First-principles data

Q: What does DFT (r2SCAN) give for an In atom (bonded to 5 O; 3.79 Å from the defect) at an O vacancy holding one H (charge -1; as H on metal; the missing O was bonded to 4 In; nearest metals In at 1.7 Å, In at 1.9 Å, In at 2.2 Å, In at 3.1 Å and In at 3.7 Å) in amorphous mixed oxide of indium, gallium and zinc in the atomic proportions 10:1:1 (remark: not checked against measurements; a learned potential made the glass; it may ionize in a larger cell; metals trap two of the electrons, and in HSE06 such forms are almost never as stable as charge +1; without the cell's charged background, about 0.2 eV higher per unit of positive charge; with the core hole its sign may differ)?
A: The ΔEB(In 1s, initial state) with respect to the pristine-film In average is 0.39 eV and the In 1s binding energy shift in the initial-state approximation, relative to the same atom without the defect is -0.19 eV.

Task: estimate the r²SCAN with HSE06 band edges + a polaron self-interaction correction result for Mg on Si's site in alpha-Si3N4 (space group P31c) (on the 6c site with 4 N neighbours at a mean 1.73 Å).
Answer: zero-phonon line energy E_ZPL for capture of an electron by the defect with charge -1 4.23 eV, reorganisation energy λ for electron capture by a centre of charge -1 0.84 eV, mean phonon energy ħω for electron capture at q = -1 95 meV, Huang–Rhys factor (lower bound) for electron capture in the -1 charge state 8.9, classical CC-diagram barrier to nonradiative electron trapping by a defect of charge -1 3.41 eV and emission linewidth at 300 K for electron capture by the -1 charge state 0.68 eV

Q: What does hybrid DFT (HSE06) give for a F–Sn defect pair (F_i–Sn_Si) in α-quartz O2Si (space group No. 154) (charge 0, spin 1/2, about C1 symmetry, nucleus: O with 1 Si at 1.68 Å and 1 Sn at 2.07 Å, with the most spin) (remark: HSE06, which gave the structure, may spread the hole too far)?
A: The l = 1 component of the spin population in the atom's PAW sphere is 0.598 electrons.

Q: What does HSE06 on r²SCAN geometries give for Te-doped GaAs (F-43m, 8.1×10²⁰ cm⁻³, 3.7% of As sites substituted) (neutral dopants in a periodic supercell, undoped r2SCAN lattice parameters, without SOC) (remark: this method missed its lab check; the sampled k-points may miss some valleys)?
A: The optical band gap widening (undoped host, same electron concentration, jellium background) is 0.783 eV, the optical effective mass of the undoped host with the same number of electrons added in a jellium background is 0.202 m0 and the unscreened ωp of the jellium-compensated pristine host at equal electron concentration is 2.36 eV.

Task: estimate the r²SCAN-D4/SMD//B3LYP-D4 with no outer waters result for the aqueous conversion of [Ti(C8H5O4)(OH)3(H2O)2] (distorted octahedral, singlet, ligand bound by 1 carboxyl O, protonated at carboxyl O) to [Ti(C8H5O4)(OH)3(H2O)] (octahedral, singlet, ligand bound by 2 carboxyl O, protonated at carboxyl O) (balanced by liquid water; ligand, in any protonation state: phthalate) (remark: not checked against measurements).
Answer: standard Gibbs free energy change at 25 °C -7.1 kJ/mol

Task: estimate the r²SCAN+rVV10 result for a Br atom (bonded to H, and to Hf of the surface) of intact adsorbed HBr on bare monoclinic HfO2(-111) (coverage 0.76 per nm²) (remark: at best metastable, as a reacted form is lower).
Answer: Br-H bond distance 1.42 Å, length of the Br-Hf bond to the substrate 3.05 Å and vertical position with respect to the top non-H surface atom prior to adsorption 1.8 Å

Q: What does r²SCAN-D4//ωB97X-D3(BJ) give for the gas-phase DI process e⁻ + SiH3(OAc) → 2e⁻ + SiH3⁺ + OAc (remark: not checked against measurements)?
A: The thermochemical threshold Eth(0 K) is 12.70 eV.

Task: estimate the RPBE//r²SCAN+rVV10 result for the reaction H(surface) + 1/2 Cl2(g) → Cl(surface) + 1/2 H2(g) on Si(111) with top-site H termination (one H per top Si atom) and 5.2 Cl per nm² substituted for H (surface unit cell of 1.15 nm²) (remark: r2SCAN+rVV10 missed its lab check on metals).
Answer: average reaction energy from zero to this coverage -1.48 eV

Q: What does PBE0-D3(BJ)/SMD//B3LYP-D4 give for the aqueous cleavage of the Si-Si bond of Si(SiH3)F2-SiH3 (a cluster model of silicon) by HCl (3 further explicit waters, etchant at 1 mol/L, its parts already together, associative path) (remark: this method missed its lab check; the change with temperature is unreliable)?
A: The common logarithm of the transition-state theory (TST) rate per bond per second with 1 molar pre-associated etchant at 80 °C is -6.1.

Task: estimate the DFT (r2SCAN) result for an O atom (bonded to 1 Ga and 3 Zn; 3.55 Å from the defect) at an O vacancy (charge 0; the missing O was bonded to 1 Ga and 3 Zn; nearest metals Zn at 1.5 Å, Ga at 1.7 Å, Zn at 1.8 Å, Zn at 2.5 Å and Ga at 3.3 Å) in amorphous oxide of Ga and Zn in the atomic ratio 1:1 (remark: such values missed their lab check; a learned potential made the glass; the sign means little, as η is near 1).
Answer: ¹⁷O quadrupole coupling constant (C_Q) -1.82 MHz and electric field gradient asymmetry parameter 0.93

Task: estimate the ωB97M-V//ωB97X-D3(BJ) result for the gas-phase dissociation AsH2(OEt) → AsH2 + OEt (remark: not checked against measurements; a structure keeps a stray imaginary mode).
Answer: bond strength (BDE, 0 K) 2.77 eV

Task: estimate the HSE06 on r²SCAN geometries result for an O atom (bonded to 3 In and 1 Ga; to 2 In and 1 Ga without the defect; 2.34 Å from the defect) at an O vacancy holding two H (charge +2; as one H on metal and a hydroxyl; the missing O was bonded to 1 In and 3 Zn; nearest metals Zn at 1.7 Å, Zn at 2.2 Å, Zn at 2.2 Å, In at 2.5 Å and Zn at 3.0 Å) in amorphous In-Ga-Zn oxide (In:Ga:Zn = 2:1:3) (remark: such values missed their lab check; a learned potential made the glass).
Answer: ¹⁷O quadrupole coupling constant (C_Q) 2.84 MHz